crystal & case & functional & remark & segregation energy from its most stable site in bulk Ru (negative if bound) [eV] \\
\hline
hcp Ru asymmetric 64° GB (8 -9 1 12)/(3 2 -5 -18) with interstitial C & site no. 32 of 106 in order of increasing energy from a machine-learning potential, 0.8 solutes per nm² & r2SCAN & not checked against measurements & -0.95 \\